Simulation summary

1. ZrS<sub>2</sub>, (001)-oriented film, t ≈ 13 Å, outermost S atoms replaced with Te: HSE06 (remark: doubtful: the k-points may have missed a band edge, or a crossing of bands) CBM depth below vacuum 4.98 eV